Within HISS, the sulfur–tin complex (S_N–Sn_Ga) in wurtzite GaN (spin-polarized, total moment 0 μB at charge state +2 and 1 μB at charge state +1, not the lowest-energy structure but a metastable one at charge state +2) (remark: the pair isn't bound at some charges; such values missed their lab check) is found to have a vertical photoionization energy (electron release from charge +1) of 1.58 eV and a vertical emission energy if radiative (hole capture at charge +1) of 2.48 eV.

Scandium incorporated on the silicon sublattice complexed with vanadium incorporated on the silicon sublattice in 4H-SiC (Si_k–Si_k site pair, M(q = +1) = 1 μ_B, M(q = 0) = 0 μ_B, with the q = 0 state metastable) was studied in r2SCAN (remark: one charge would lose its carrier to a band; such barriers missed their lab check, and real ones can be far lower), where its classical capture barrier from the configuration-coordinate curves (hole capture at charge 0) equals 0.17 eV.

Within RPBE//rev-vdW-DF2, adsorbed AlH₃(N(CH₃)₃) on Rh(111) bearing 11.9 preadsorbed Al per nm² (cell cross-section 1.01 nm^2) (remark: the same calculation in rev-vdW-DF2 missed its lab check on clean surfaces; the search may have missed a lower arrangement of the layer) is found to have an adsorption energy (negative if bound) of -0.89 eV.

The carbon–carbon complex (C_O–C_O) in Hf1 O4 Zr1 (space group #7) (polar orthorhombic phase, Hf and Zr in alternate (001) planes, charge +1, spin 1/2, on the O site with 2 Hf and 2 Zr at a mean 2.19 Å and the O site with 2 Hf and 2 Zr at a mean 2.19 Å, about C1 symmetry, nucleus: Zr with 5 O at 2.04 to 2.25 Å and 2 C at 2.24 to 2.27 Å, 2.24 Å from the atom with the most spin) was studied in PBEsol on HSE06 geometries (remark: this charge is never the stable one), where its net spin on the atom (in its Voronoi cell) equals 0.140 electrons.

interstitial Sn in amorphous Ni₅₀Ta₅₀ (seeded in the largest open-volume sites and relaxed, site-averaged) was studied in RPBE on r2SCAN geometries (remark: not checked against measurements; a learned potential made the glass; some hops end in hardly any well), where its solution energy at the easiest hop's saddle (against bulk Sn) equals 2.38 eV.

the gas-phase ion-pair formation e⁻ + SeMe(tBu) → Se(tBu)⁻ + CH3⁺ + e⁻ was studied in PBE0-D3(BJ)//ωB97X-D3(BJ) (remark: not checked against measurements), where its thermochemical threshold energy at 0 K equals 10.81 eV.

Within r2SCAN+rVV10 on rescaled rev-vdW-DF2 geometries, Ru in place of one Si atom 5.1 Å below the Si-terminated C49-TiSi2(021) surface (axes a < c < b) (remark: the same calculation in rev-vdW-DF2 missed its lab check on pure metals; the real surface would probably be partly covered by its own adatoms) is found to have a substitution energy (Ru taken from solid Ru, Si returned to solid Si) of 0.83 eV.

An N atom (in C4H13HfN2O; bonded to 2 C and Hf, and to Ga of the surface) of the adsorbed product of the step O-Hf(NMe2)3* + H2O → O-Hf(NMe2)2(OH)* + HNMe2 (earlier: Hf(NMe2)4 binds at O-H and loses NMe2 as HNMe2) on a-InGaZnO₄ functionalized with OH at 6.9 groups/nm² (adsorption density 0.86 nm⁻²) was studied in r2SCAN on r2SCAN+rVV10 geometries (remark: one small patch, and a learned potential made the glass; the surface is metastable, as it has a lower form; the product may have lower forms), where its Bader charge of N (ground state) equals -1.28 e, its Bader charge of N (with the core hole, counting its charge) equals -1.21 e and its adsorbate's gain of Bader electrons with the core hole (which overstates the charge transfer) equals 0.26.

Within LAK on r2SCAN geometries, a Ga atom (bonded to 4 O; 3.16 Å from the defect) at an O vacancy holding two H (charge +2; as one H on metal and a hydroxyl; the missing O was bonded to 1 In, 1 Ga and 2 Zn; nearest metals Zn at 1.9 Å, Zn at 2.0 Å, Ga at 2.2 Å, In at 2.4 Å and Ga at 3.5 Å) in In-Ga-Zn oxide (amorphous, 1:4:1 metal atomic ratio) (remark: such values missed their lab check; a learned potential made the glass; the structure isn't a minimum in HSE06) is found to have a quadrupole coupling C_Q of ⁷¹Ga of 12.6 MHz.

polar orthorhombic (Pca21) ZrO₂ with Zn on 3.12% of the cation sites and compensating vacancies on 1.56% of the O sites (Zr₃₁ZnO₆₃ SQS (one configuration), (001) film, in-plane strain +2% biaxial, single domain, long axis labelled 1, polarization axis labelled 3 with its sense taken from the fluorite parent) was studied in r2SCAN (remark: not checked against measurements), where its piezoelectric constant d33,f of a clamped film (along its normal) equals -5.74 pm/V.

Within DD-r2SCAN, the tin–tantalum complex (Sn_Hf–Ta_Hf) in monoclinic HfO₂ (space group #14) (total magnetic moment 1 μB for q = -2 and 2 μB for q = -3) (remark: the pair isn't bound at some charges) is found to have a mass-weighted displacement ΔQ between the charge states (-2/-3) of 1.67 amu^½ Å and a largest displacement of an atom between the charge states (-2/-3) of 0.10 Å.

Within rev-vdW-DF2, the band of the Si-O stretch of OH bonded to Si and Zn (one mode per cell) at the reacting site before the step Zn-O-H* + HfCl4 → Zn-O-HfCl3* + HCl (earlier: ZnMe2 binds at O-H and loses Me as CH4, then H2O replaces the grafted group's Me with OH, releasing CH4) on alpha-cristobalite SiO₂ (101) surface carrying 4.9 × 10¹⁴ single silanols/cm² (supercell cross-section 1.6 nm²) (remark: such values missed their lab check in r2SCAN+rVV10) is found to have a harmonic wavenumber of 833 cm-1.

Selenium incorporated on the oxygen sublattice in baddeleyite (ZrO₂) (charge +3, spin 1/2, on the O site with 3 Zr at a mean 2.09 Å, about C1 symmetry, nucleus: O with 1 Se at 2.04 Å and 3 Zr at 2.15 to 2.35 Å, 2.04 Å from the atom with the most spin) was studied in DD-PBE0 on HSE06 geometries (remark: this charge is never the stable one), where its isotropic ¹⁷O hyperfine coupling a equals -22.5 MHz, its axial ¹⁷O hyperfine coupling b (A∥ = a + 2b) equals -18.2 MHz, its quadrupole coupling eQVzz/h of ¹⁷O equals -5.06 MHz and its net spin on the atom (in its Voronoi cell) equals 0.108 electrons.

a shorted metal-ferroelectric-metal structure of Pca2_1 Hf₀.₅Zr₀.₅O₂(001) with Ti-terminated TiN(111) as top and bottom electrodes (8 cation planes thick, ordered alloy, rock-salt TiN strained to fit the film, single domain, polarization counted from cubic fluorite, with Ga in place of all the outermost cations and 1/2 O removed for each outermost cation at its top interface, at the bottom electrode) was studied in spin-polarized r2SCAN+rVV10 on geometries relaxed without spin (remark: the same calculation in r2SCAN+rVV10 missed its lab check; an interface reacted; includes any change in the interface's bonding), where its change in the electron barrier on polarization switching (pointing away from the electrode minus toward it) equals 0.60 eV.

Rh on In's site in bixbyite In2O3 (space group Ia-3) (charge +2, spin 1, on the In site with 6 O at a mean 2.18 Å, about Ci symmetry, nucleus: In with 6 O at 2.12 to 2.28 Å, 3.35 Å from the atom with the most spin, mean of 2 alike) was studied in DD-PBE0 on HSE06 geometries (remark: the isotropic part lacks core polarization), where its isotropic ¹¹⁵In hyperfine coupling a equals -4.89 MHz and its axial ¹¹⁵In hyperfine coupling b (A∥ = a + 2b) equals 0.34 MHz.

The boron–phosphorus complex (B_Ge–P_Ge) in zinc-blende SiGe (an ordered alloy, charge 0, Cs symmetry, atom: the defect's P, with 4 Si as neighbours) was studied in r2SCAN, where its on-site force constant (stiffest axis, with all other atoms held) equals 11.8 eV/Å², its on-site force constant (middle axis, with all other atoms held) equals 11.3 eV/Å² and its on-site force constant (softest axis, with all other atoms held) equals 10.1 eV/Å².

Within r2SCAN, boron at an interstitial site in cubic Y₂O₃ (remark: this charge state isn't settled) is found to have a Bader charge of the B atom (defect charge -2) of -0.65 e and a Bader charge of the B atom (defect charge -3) of -1.06 e.

Within optB88-vdW//rev-vdW-DF2, the elementary step SiHF* + * → SiH* + F* on Pt(111) (remark: not checked against measurements) is found to have a reaction energy (each species adsorbed separately) of 1.66 eV.

The oxygen–silicon complex (O_N–Si_Al) in 2H-AlN (charge -1, spin 1/2, about Cs symmetry, nucleus: Al with 1 O at 1.82 Å and 3 N at 1.90 to 1.98 Å, 2.87 Å from the atom with the most spin, mean of 2 alike) was studied in HSE06 (remark: the isotropic part lacks core polarization), where its principal ²⁷Al hyperfine value (smallest in size) equals 66.4 MHz, its principal ²⁷Al hyperfine value (middle in size) equals 66.8 MHz and its principal ²⁷Al hyperfine value (largest in size) equals 98.5 MHz.

An N atom (bonded to 1 Si at 1.78 Å and 3 Ga at 2.00 to 2.01 Å; bonded to the added Si; 1.5 Å into the GaN from the interface at the Ga face (0001) of GaN) at a Ga dangling bond (backed by three N) with Si in place of the Ga (charge +1; spin moment 1 μB; 1.0 Å into the GaN from the interface at the Ga face (0001) of GaN) in a stack of Al₂SiO₅/GaN(0001) stack was studied in r2SCAN ΔSCF on HSE06 geometries (remark: atoms' shifts narrowly missed their lab check; one small model of the interface; the mean of any spin-split line), where its core-level N 1s binding-energy shift (relative to the mean line inside the GaN without the defect) equals 0.96 eV.

Within PBEsol ΔSCF on r2SCAN+rVV10 geometries, a C atom (in a molecule with no bond to the surface; bonded to 3 H and C; one of 3 alike) of intact adsorbed tBuCOOH on hydroxylated α-Al₂O₃(0001) surface with 15.3 bridging OH groups per nm² (adsorption density 0.73 nm⁻²) is found to have a core-level C 1s binding energy (from the vacuum level of the adsorbate-free surface, calibrated to one measured line) of 289.73 eV.

Within r2SCAN-D4//ωB97X-D3(BJ), the reactant complex of the gas-phase abstraction Ti(N(CH3)2)3Cp + CH3 → Ti(CH3NCH2)(N(CH3)2)2Cp + CH4 (in the doublet electronic state) (remark: not checked against measurements) is found to have an enthalpy at 298 K relative to the separated reactants of -6.4 kJ/mol.

the reaction Al(N(CH3)2)2(dmap)* → Al(N(CH3)2)2* + dmap* on Al/Cu-terminated η2-CuAl(001) (axes b < c < a) (dmap: 1-dimethylamino-2-propoxide) was studied in harmonic transition-state theory on rev-vdW-DF2 (remark: this method missed its lab check on barriers; the barrier may be too low, as DFT didn't follow the whole path), where its log10 of the forward rate constant in s⁻¹ (200 °C) equals 4.2, its log10 of the forward rate constant in s⁻¹ (300 °C) equals 6.1, its log10 of the forward rate constant in s⁻¹ (400 °C) equals 7.4, its log10 of the backward rate constant in s⁻¹ (300 °C, per site at unit coverages) equals 5.5 and its log10 of the reaction probability per collision from the gas (300 °C) equals 0.0.

Within RPBE//rev-vdW-DF2, the reaction Ru(hfac)2(CO)2* → Ru(hfac)(CO)2* + hfac* on Ru(0001) precovered with 3.8 CO per nm² (1.59 nm² cell, hfac: hexafluoroacetylacetonate) (remark: a lower path may have been missed; DFT didn't follow the whole path; an earlier saddle may be higher) is found to have an energy of the transition state relative to the gas-phase reactant of 2.20 eV.